Calculated properties

We ran HSE06 with spin-orbit coupling where it matters, averaged at 300 K, over all directions on TlIn5S6 [No. 11] and found that its direction-averaged hole mass from HSE06 is 0.52 m_0. We ran HSE06 with spin-orbit coupling where it matters, averaged at 300 K on SrAs2P [C2/m] and found that its direction-averaged hole mass from HSE06 is 0.20 m_0. When Zn4Se3S [R3m] is calculated with HSE06 with spin-orbit coupling where it matters, averaged at 300 K, over all directions, the direction-averaged hole mass from HSE06 is 0.59 m_0. When Ba2S3 [I41md] is calculated with HSE06 with spin-orbit coupling where it matters, averaged at 300 K, over all directions, the direction-averaged hole mass from HSE06 is 1.27 m_0.